DFT results

We ran HSE06 on In<sub>8</sub>La<sub>2</sub>SrBa<sub>5</sub> (I4/mmm) (remark: doubtful: the cell and its end members may not have kept one structure) and found that its energy of mixing from Sr3LaIn4 and Ba3LaIn4 in the P4/mmm structure is -4.773 meV/atom.

We ran rev-vdW-DF2 on Hf<sub>3</sub>Se<sub>4</sub> (C2/m) and found that its calculated band gap is 0.00 eV.

When neutral antisite Ge on the Si sublattice (site 2 of 10) in Sn<sub>3</sub>GeSi<sub>10</sub> (Cm) (42-atom cell) is calculated with LDA, the density of states within about 0.4 eV of the Fermi level is 0.108 states/eV per atom.

When V substituting for Ti in tetragonal PbTiO3 (P4mm) (25% V) is calculated with PBEsol (remark: doubtful: it relaxed to a cell whose proportions differ from the given one's by over 8%), the net spin moment of the cell is 1 μB and the largest spin moment on one atom is 0.657 μB.

When a (010)-oriented AlPt<sub>4</sub>Sc<sub>2</sub>Si surface (Amm2) (5.3 Å film) is calculated with PET-OMat-S (machine-learned potential), the surface energy is 1.67 J/m2.

We ran PBEsol on a (110)-oriented Ni<sub>3</sub>Pt<sub>2</sub>Fe<sub>3</sub>Mn<sub>2</sub> surface (P4mm) (3.7 Å film) (remark: not the ground state) and found that its net moment is 1.99 μB/atom.

When Sb substituting for Ge in Sr<sub>4</sub>GeTeI<sub>2</sub> (P2/m) (1 in 4) is calculated with r2SCAN, the substitution energy is -1.16 eV.

We ran PBEsol on MoMn2Al (P4/mmm) and found that its net moment is 0.17 μB/atom.

We ran HSE06 on the (010) surface of Tl5BiSe4 (C2/m) (4.3 Å film) and found that its calculated smallest direct gap is 2.030 eV.

When a slab cut parallel to the (100) plane of RhRu<sub>5</sub>Ta<sub>6</sub> (about 12 Å thick ({110} on the underlying tetragonal axes), with Fe for the outermost Ru) is calculated with r2SCAN (remark: doubtful), the work function is 4.33 eV.

When Cd substituting for In in In<sub>2</sub>Zn (Fm-3m) (1 in 16) is calculated with optPBE-vdW (remark: doubtful: it includes the strain energy of another functional's geometry), the substitution energy is -0.07 eV.

We ran optB86b-vdW on a (100)-oriented NiTiHfSi<sub>2</sub> surface (I-4m2) (9.5 Å film) (remark: doubtful: it includes the strain energy of another functional's geometry) and found that its surface energy is 1.90 J/m2.

When Li substituting for Na in RbNa2AuO2 (Pnnm) (1 in 16) is calculated with HSE06, the calculated widest gap near the Fermi level is 3.500 eV and the calculated gap between filled and empty levels is 3.500 eV.

When Al<sub>4</sub>CuTi (I4/mmm) is calculated with vdW-DF-cx, the density of states within about 0.4 eV of the Fermi level is 0.804 states/eV per atom.

When SnScTe (P4/nmm) is calculated with LDA, the bulk modulus is 73 GPa.

When Ca substituting for Mg in Mg2ScPd (Cmcm) (1 in 12) is calculated with r2SCAN, the lattice constant a is 3.882 Å, the lattice constant b is 9.987 Å, the lattice constant c is 8.535 Å, the mean distance from the doped site to its 12 nearest neighbours is 3.213 Å and the change in volume per atom is 2.677 %.

When the (110) surface of VCr8 (I4/mmm) (12.0 Å film) is calculated with PBEsol, the density of states within about 0.2 eV of the Fermi level is 0.782 states/eV per atom.

We ran r2SCAN on Bi substituting for Ni in NiB<sub>2</sub>SiO<sub>6</sub> (R-3) (1 in 7) and found that its net spin moment of the cell is 11 μB and its largest spin moment on one atom is 1.623 μB.

When Cl substituting for S in SrS<sub>2</sub> (C2/c) (1 in 16) is calculated with PBEsol (remark: doubtful), the net spin moment of the cell is 0.333 μB and the largest spin moment on one atom is 0.096 μB.

We ran PET-MAD-S 1.6 (machine-learned potential) on IrGe<sub>4</sub> (Ccce) (remark: doubtful: it relaxed to a cell whose proportions differ from the given one's by over 8%; without LO-TO splitting) and found that its top optical phonon is 217 cm-1.

We ran r2SCAN on Ru<sub>2</sub>SrGe<sub>2</sub> (I4/mmm) and found that its lattice constant a is 4.322 Å, its lattice constant c is 10.33 Å, its density is 7.487 g/cm³, its mean distance to the nearest neighbour is 2.618 Å and its shortest distance between two atoms is 2.431 Å.

When Sb substituting for Sn in Sn<sub>2</sub>ZnNa<sub>2</sub>S<sub>6</sub> (Fdd2) (1 in 8) is calculated with r2SCAN, the lattice constant a is 13.18 Å, the lattice constant b is 23.55 Å, the lattice constant c is 7.294 Å and the change in volume per atom is -0.193 %.

We ran r2SCAN+D4 on As substituting for S (site 5 of 6) in ordered ZnS<sub>0.75</sub>Te<sub>0.25</sub> (Cm) (1 in 12) and found that its substitution energy is 2.17 eV.

When the (100) surface of HfZrN2O (I4mm) (4.0 Å film) is calculated with LDA (remark: doubtful: it includes the strain energy of another functional's geometry), the surface energy is 1.25 J/m2.

When the (100) surface of Hf2Nb3TiC6 (C2/m) (4.8 Å film) is calculated with r2SCAN+SOC, the density of states within about 0.2 eV of the Fermi level is 0.464 states/eV per atom.

When a (010)-oriented SnGaBa<sub>2</sub>As surface (P2<sub>1</sub>/m) (4.6 Å film) is calculated with HSE06, the calculated band gap is 1.42 eV.

When Sb<sub>3</sub>AsS<sub>6</sub> (Pmc2<sub>1</sub>) is calculated with HSE06+D3(BJ), the calculated smallest direct gap is 1.511 eV.

When TaZrAlO<sub>6</sub> (P4<sub>2</sub>nm) is calculated with r2SCAN, the hole mass (harmonic mean over directions) is 1.955 m_e.

We ran r2SCAN on a (110)-oriented RhMoTaTi surface (F-43m) (11.1 Å film) and found that its work function is 4.58 eV.

When the (001) surface plane of lisiguangite (BiPtCuS<sub>3</sub>) (18.7 Å film) is calculated with vdW-DF2, the ionization energy is 5.26 eV.

We ran LDA on a neutral missing Y atom (site 2 of 2) in Y<sub>8</sub>Si<sub>5</sub>As (I-4) (28-atom cell, from the pure elements) (remark: doubtful: it includes the strain energy of another functional's geometry) and found that its defect formation energy is 3.37 eV.

When a (001)-oriented CuPt<sub>3</sub>Mn surface (Cmcm) (3.9 Å film) is calculated with r2SCAN+rVV10 (remark: not the ground state; doubtful: it includes the strain energy of another functional's geometry), the surface energy is 2.39 J/m2.